AuCoS2 [P2/c], neutral Au-on-S antisite, 32-atom cell, from the pure elements / SevenNet-0 (machine-learned potential) / defect formation energy 1.43 eV
cadmium(II) sulfide [Pmmn], (010) facet, 6.4 Å film / PBEsol / CBM depth below vacuum 4.21 eV; vs expt.: CdS (P63mc): electron affinity = 4.5 eV (n-type)
Mg₂SrBaSi₂ [P4mm], neutral Vac_Ba defect, 24-atom cell, from the pure elements / PBEsol / defect formation energy 2.76 eV
Sc2PdGa3 [P63/mmc], (10-10) surface, 9.1 Å film / HSE06 / work function φ 3.36 eV
discandium carbide [R3̄m] / r2SCAN / mean atomic volume 17.7 Å³/atom
Al₄Cu₅Ni [Cm], (010) facet, 4.1 Å film / r2SCAN / work function φ 4.64 eV
Mo₂SSe₂Te [P6̄m2], neutral Vac_Mo defect (next to 3 Se and 3 Te), 36-atom cell / N12 (remark: doubtful) / total spin moment ms of the cell 0.101 μ_B / maximum atom-resolved spin moment 0.016 μ_B
GaZnSr [Imm2], neutral Arᵢ defect, 24-atom cell / r2SCAN / maximum host-atom displacement Δr_max 0.451 Å
Sn₂Ti₂S₅Se₃ [Cm] / HSEsol / calculated width of the largest electronic gap close to EF 0.503 eV / calculated E_LUMO − E_HOMO 0.503 eV
Na₂RbSbO₄ [I222] / PBEsol (remark: doubtful) / hole effective mass mh* harmonically averaged over directions 3.244 mₑ
CrSr₂N₃ [P1̄], (001) facet, 12.1 Å film / HISS / E_vac − E_VBM 4.30 eV
AlInSc₄N₆ [Pm], neutral Vac_N defect (next to 2 Al, 1 In and 3 Sc), 24-atom cell, from the pure elements / PET-MAD-S 1.6+D3(BJ) (machine-learned potential) / defect formation energy 3.71 eV
CrPd4 [I4/m], (110) surface, 12.9 Å film / HSE06 (remark: not the ground state) / net spin moment 0.74 Bohr magnetons per atom
VMgN₂ [R3̄m], (101̄0) facet, 6.7 Å film / r2SCAN / E_surf 2.49 J m⁻²
Al₇P₃As₄ [P1], Sb_As defect (site 4 of 4), 1 in 8 / optB86b-vdW (remark: doubtful: it includes the strain energy of another functional's geometry) / ΔE_sub 0.95 eV
AlGa₂NP₂ [Cm], neutral Al_P defect (site 2 of 4), 36-atom cell, from the pure elements / PBEsol / defect formation energy 1.83 eV